Computed values

crystal; symmetry; method; result; measured
KIBr6; P1; r2SCAN+rVV10; "density of states effective mass for electrons 5.0 m_0; effective conduction band density of states (300 K) 2.8e+20 cm^-3; energy distance from the lowest conduction band to the next 0.20 eV; mh* 1.9 m_0; density-of-states mass md* for holes 2.4 m_0; NV (300 K) 9.3e+19 cm^-3"; -
K2YbMoO4(PO4); Ibca; DFT-r2SCAN; "absolute value of the spin moment μS at the Yb site (SOC included) 0.87 μ_B; total spin moment M_spin with spin–orbit coupling (SOC) 0.92 μB per formula unit"; -
RbLuMgS3; Cmcm; r2SCAN with spin–orbit coupling; "spin-splitting energy ΔE (VB) 0.00 meV; valence-band spin-splitting coefficient α 0.00 eV Å; energy separation of the spin-split conduction bands 0.00 meV; spin-splitting strength α in the conduction band 0.00 eV Å"; -
orthorhombic BeSiN2; Pna21; DFT-HSE06; "computed direct gap Eg^dir 6.67 eV; computed Eg^SOC 6.50 eV"; -
Au5PtSr6; Cmmm, orthorhombic; DFT-r2SCAN; "mean Bader basin volume V_Bader of Sr 19.1 Å³; mean Bader basin volume V_Bader of Pt 35.6 Å³; mean Bader basin volume V_Bader of Au 34.8 Å³"; -
Ti2HfTe6; P-31m, trigonal; DFT-HSE06; computed VBM–CBM gap 0.00 eV; -
Sn3IrBa; I4mm, tetragonal; DFT-r2SCAN; "Ba 5d partial density of states at the Fermi level per eV per Ba atom 0.24; Ir 5d partial density of states at the Fermi level per eV per Ir atom 0.41; Sn 5s partial density of states at the Fermi level per eV per Sn atom 0.053; Sn 5p partial density of states at the Fermi level per eV per Sn atom 0.27"; -
Bi3La4As; Cmmm, orthorhombic; r2SCAN+rVV10; V/N 34.6 Å3/atom; -
WHfO4; Cmmm, orthorhombic; r2SCAN+U; E(VB) − E(VB−1) in the spin channel of the valence-band maximum 1.07 eV; -
Ba3MnTi2O9; P63mc; r2SCAN+U; E(VB) − E(VB−1) in the spin channel of the valence-band maximum 0.00 eV; -
Ga2PbI2Br2; C2/m, monoclinic; r2SCAN+rVV10; computed min. direct gap (incl. SOC) 2.18 eV; -
Ga2TeS4; I4/m, tetragonal; r2SCAN+rVV10; "basal-plane hole effective mass 1.2 m_0; mh* (∥ c) 0.78 m_0"; -
Pb2K2TeS2; C2/m, monoclinic; DFT-HSE06; computed VBM–CBM gap 1.46 eV; -
IrSc3Y3Si2; P-62m, hexagonal; DFT-r2SCAN; "average net Bader charge per Y atom 1.53 e; average net Bader charge per Sc atom 1.37 e; average net Bader charge per Ir atom -3.80 e; average net Bader charge per Si atom -2.46 e"; -
C10H8N4O6V; P21; r2SCAN+rVV10; electron effective mass m* 13.00 m_0; -
CoAg2SrF8; P1, triclinic; r2SCAN+U; "density of states effective mass for electrons 7.8 m_0; effective conduction band density of states (300 K) 5.5e+20 cm^-3; energy of the next same-spin conduction band above the lowest conduction band 0.38 eV; density-of-states mass md* for holes 30 m_0; NV (300 K) 4.1e+21 cm^-3; E(VB) − E(VB−1) in the spin channel of the valence-band maximum 0.00 eV"; -
V2ZnO4; Cm, monoclinic; DFT-HSE06; size of the largest magnetic moment inside any vanadium atomic sphere 1.52 μ_B; V2ZnO4 (spinel): ordered moment = 0.6 μB (for V, approximate, below Néel temperature)
Ta2CrSe6; C2/m, monoclinic; r2SCAN+rVV10; V/N 22.7 Å3/atom; -
ZnFrBr3; C2/m, monoclinic; r2SCAN+rVV10; "electron occupation of the 3d subshell per zinc atom 10; Zn 3d-band center vs. VBM (occupied states) -5.43 eV; electron occupation of the 4p subshell per bromine atom 5.7; Br 4p-band center vs. VBM (occupied states) -1.22 eV"; -
Mn4HfP2; P4_2/mnm, tetragonal; DFT-r2SCAN; V/N 12.9 Å3/atom; -
PdAgZn2; P2/m; DFT-r2SCAN; "reflectance at a wavelength of 450 nm 46 %; reflectance at a wavelength of 550 nm 74 %; reflectance at a wavelength of 633 nm 85 %; reflectance at a wavelength of 650 nm 87 %"; -
RhBa6Te2I3; C2/m, monoclinic; r2SCAN+rVV10; "mean Bader basin volume V_Bader of Ba 30.9 Å³; mean Bader basin volume V_Bader of Rh 44.9 Å³; mean Bader basin volume V_Bader of Te 54.3 Å³; mean Bader basin volume V_Bader of I 53.7 Å³"; -
Au2SbF8; C2/m, monoclinic; r2SCAN+rVV10; C46 0.8 GPa; -
Fe4OF6; C2/c, monoclinic; DFT-HSE06; computed direct gap Eg^dir 3.10 eV; -
YIrGa2; Cmcm; DFT-r2SCAN; computed Eg^SOC 0.00 eV; -
NiBaSb; P2_13, cubic; r2SCAN+rVV10; "abs(CQ) for Ni 5.25 MHz; highest ν_NQR(Ni) 2.62 MHz; Vzz at the Sb nucleus 3.55 ×10²¹ V/m²; Sb quadrupolar asymmetry parameter ηQ 0.00; abs(CQ) for Sb 46.6 MHz; highest ν_NQR(Sb) 14.0 MHz"; -
CaGe2; P63mc; DFT-r2SCAN; "C11 114 GPa; C12 37.2 GPa; C13 30.2 GPa; C33 94.0 GPa; C44 42.1 GPa"; -
Pt4Ni5Fe2; C2/m, monoclinic; DFT-r2SCAN; "Vzz at the Fe nucleus 0.57 ×10²¹ V/m²; Fe quadrupolar asymmetry parameter ηQ 0.70"; -
Ta3YO9; P1, triclinic; DFT-r2SCAN; "nearest-neighbour bond length d(Ta–O) 1.88 angstrom; nearest-neighbour bond length d(Y–O) 2.29 angstrom"; -
Ti4ZnC2Bi; P-6m2, hexagonal; DFT-r2SCAN; computed Eg^SOC 0.00 eV; -
InZn4Ba5; P4/mmm, tetragonal; DFT-r2SCAN; maximum ρλ over the transport axes 23.9 ×10⁻¹⁶ Ω m²; -
NiPdPt; Cmcm; DFT-r2SCAN; "real permittivity ε′ at 633 nm -15; ε″(633 nm) 23"; -